First-principles data

Within r2SCAN+rVV10, orthorhombic Cs2Cu2ZrTe4 [C222] is found to have a conduction-band density-of-states effective mass of 0.68 mₑ, an effective DOS N_c (T = 300 K) of 1.4e+19 cm⁻³, a CB1–CB2 separation of 0.41 eV, an effective mass of a hole (m*_h) of 1.1 mₑ, an effective hole mass for density of states calculations of 1.1 mₑ and an effective density of states in the valence band at 300 K of 2.9e+19 cm⁻³.